Calculated properties

[DFT (PBEsol)] Ba2IrNiZn6 (R-3m): formation energy per atom = -0.25 eV per atom